DFT results

According to r2SCAN+rVV10, a (-201)-cut slab of θ-Al2O3 (C2/m) with 10 cationic layers and vacuum on both sides (clean slab, indexed to a 11.8 × 2.9 × 5.6 Å bulk cell) (remark: not checked against measurements) has an eff. coordination no., cation layer 1 from the surface, avg. of both faces of 4.5, an eff. coordination no., cation layer 2 from the surface, avg. of both faces of 4.7, an eff. coordination no., cation layer 3 from the surface, avg. of both faces of 4.9, an eff. coordination no., cation layer 4 from the surface, avg. of both faces of 4.9 and an eff. coordination no., cation layer 5 from the surface, avg. of both faces of 4.9. According to r2SCAN molecular dynamics, the recoil ejection of H from the surface of initially bare Si(100), with buckled dimers (p(2×2)), then modified (added HF: 1.7 per nm²) (kick along the outward normal to the H atom, which has 1 H-Si bond to the surface and lies 0.07 Å below the highest atom, 1.18 nm² cell at 0 K) (remark: this method missed its lab check on differences between elements' cohesive energies; from the kinematics of one elastic head-on hit from behind, so not a sputtering threshold) has a He ion energy at which the maximum energy transfer equals the threshold recoil energy of 5.58 eV, a Ne ion energy at which the maximum energy transfer equals the threshold recoil energy of 19.8 eV, an Ar ion energy at which the maximum energy transfer equals the threshold recoil energy of 37.3 eV, a Kr ion energy at which the maximum energy transfer equals the threshold recoil energy of 76.3 eV, a Xe ion energy at which the maximum energy transfer equals the threshold recoil energy of 119 eV and a minimum incident electron energy to transfer the threshold recoil energy of 1.65 keV. According to CCSD(T)//ωB97X-D3(BJ), H⁺ fragment ion production via e⁻ + HCOOH → O2CH + H⁺ + 2e⁻ in the gas phase (parent molecule: formic acid) has a 0 K thermochemical limit for the reaction of 18.43 eV. At the ωB97X-D3(BJ) level, gaseous Ta(NEt)F3⁻ (doublet, anion of: (ethylimido)trifluorotantalum) shows a R_Ta–N of 1.801 Å, a shortest central atom–ligand distance d(Ta–F) of 1.944 Å, a longest Ta–F distance from the central atom to a ligand of 1.983 Å, a narrowest F–Ta–F angle of 89 deg, a widest F–Ta–F angle of 142 deg and a smallest F–Ta–N bond angle of 104 deg. According to r2SCAN+rVV10, Sb adatom on freestanding 1T-PtSe2 (monolayer) with an isolated Pt vacancy (at the highest point of the minimum-energy path through the sheet) (remark: the highest hop lies on one face, not in the crossing) has a signed height from the midplane of the layer, positive above of 3.51 Å, a Bader charge on the Sb atom of 0.37 e, a Hirshfeld moment on Sb of 0.81 μ_B, a total magnetization of 1 μ_B, a closest Sb–Se distance of 2.47 Å and a structural deformation energy of the sheet of 0.16 eV. At the a collision-limit estimate on ωB97M(2)//PBE0-D3(BJ) level, the gas-phase reaction In(SiH3)Cl2 → In(SiH3)Cl + Cl (remark: not checked against measurements) shows an upper bound on log10(k∞/s⁻¹) at 200 °C of -24.8, an upper bound on log10(k∞/s⁻¹) at 300 °C of -17.4 and an upper bound on log10(k∞/s⁻¹) at 400 °C of -12.2. At the LDA level, polar orthorhombic (Pca21) HfO2 with N on 3.12% of the anion sites and F on 3.12% of the anion sites (mechanically free, Hf32O60N2F2 cell, monodomain, long axis as 1, polarization as 3, sign of P taken from the fluorite reference) (remark: not checked against measurements) shows an elastic stiffness C11 of 431 GPa, an elastic stiffness C22 of 418 GPa, an elastic stiffness C33 of 415 GPa, an elastic stiffness C23 of 145 GPa, an elastic stiffness C13 of 136 GPa and an elastic stiffness C12 of 171 GPa. At the transition-state theory on optB88-vdW//r2SCAN+rVV10 level, the reaction O-H* + BCl3 → O-BCl2* + HCl on amorphous Si2N2O (1.7 NH2/nm², 3.4 OH/nm², 3.4 NH/nm²) (1.18 nm² supercell, gas pressure 10 Pa) (remark: r2SCAN+rVV10 missed its lab check on sticking probabilities; a lower path may exist; a proton moves first, over the path's highest saddle; its edge-sharing tetrahedra may be unusually reactive; one patch of a glass that a learned potential made; the adsorbed by-product has given its proton to another atom; the slab has a lower form) shows a log10 of the reverse rate constant in s⁻¹ at 250 °C of 10.1. According to HSE06, an O atom (bonded to 1 Si at 1.59 Å and 1 Ga at 1.76 Å with an angle of 131°; 1.1 Å into the amorphous SiO2 from the interface) in a stack of a-SiO2/β-Ga2O3(010) (remark: one small model of the interface) has an oxygen partial atomic charge (IAO scheme, ground state) of -0.88 e. At the ωB97M-V/SMD//B3LYP-D4 level, the aqueous cleavage of the Si-N bond of Si(NHSiH3)(OH)2-NHSiH3 (a cluster model of silicon nitride) by F⁻ (3 further explicit waters, etchant at 1 mol/L, associative path) (remark: this method missed its lab check; in ωB97M-V/SMD it lies below a neighboring minimum, so is no barrier from that side) shows a ΔG‡(TS2, H transfer) measured from the separated reactants at 25 °C of 57.9 kJ mol⁻¹. At the rev-vdW-DF2 level, the reaction BOC(CH3)(CHC(CH3)(O))* → acac* + B* on Ru(0001) (acac: acetylacetonate) (remark: not checked against measurements) shows an energy of reaction with all species adsorbed separately of 0.43 eV. At the r2SCAN+rVV10 level, the Ag(110)/wz-AlN(0001)/Ag(110) heterostructure under short-circuit conditions (idealized single-domain stack with sharp interfaces, film of 8 cation planes, its in-plane lattice imposed on cubic close-packed Ag) (remark: the same calculation in HSE06 missed its lab check; the electrode is strained by up to 7.0%; an electrode reconstructed) shows an E_C − E_F at the interface that the polarisation points away from of 3.97 eV, an electron Schottky barrier height with polarization pointing toward the interface of 2.55 eV, a p-type Schottky barrier with polarisation pointing away from the interface of 0.92 eV and a Schottky barrier for holes Φ_Bp (P toward the contact) of 2.34 eV. According to HSE06-D3(BJ)//r2SCAN+rVV10, a neutral P atom on Si's site in H-covered 4H-SiC(11-20) (1.07 nm² cell) (remark: r2SCAN+rVV10 missed its lab check; its electronic state is in doubt) has a segregation energy from the fifth atomic layer to the top atomic layer (negative if favourable) of -0.20 eV, a segregation energy from the fifth atomic layer to the second atomic layer (negative if favourable) of -0.07 eV, a fifth-to-third atomic layer segregation energy ΔE_seg (negative when energetically favored) of 0.02 eV, a segregation energy from the fifth atomic layer to the fourth atomic layer (negative if favourable) of -0.01 eV and a segregation energy from the fifth atomic layer to the top atomic layer, with that site's H gone to the gas as ½ H2 (negative if favourable) of -1.64 eV. According to LAK on r2SCAN geometries, an O atom (bonded to 2 In and 1 Zn; to 3 In and 1 Zn without the defect; 2.50 Å from the defect) at interstitial H (charge +1; as a hydroxyl; nearest metals Zn at 2.3 Å, Zn at 2.6 Å, Zn at 2.7 Å, In at 2.8 Å and In at 2.8 Å) in amorphous InGaZnO_x (In/Ga/Zn molar ratio 4/2/3) (remark: such values missed their lab check; a learned potential made the glass) has a ¹⁷O quadrupole coupling constant (C_Q) of -1.81 MHz. According to r2SCAN+rVV10, Ge:ZrO2, tetragonal P42/nmc, 6.25% cation-site substitution with 1.56% O-site vacancies that are not charge-compensated (stress-free, Zr30Ge2O63 SQS supercell, one configuration) has a density (ρ) of 6.023 g/cm³ and an effective phonon frequency of the polar modes of 233 1/cm. At the LDA level, a monolayer of SnSe isostructural with SnS (in a form with no polar shift, on the polar form's lattice) (remark: not checked against measurements; it has no polar well) shows an energy relative to the polar phase of 0.00 meV per 4-atom cell.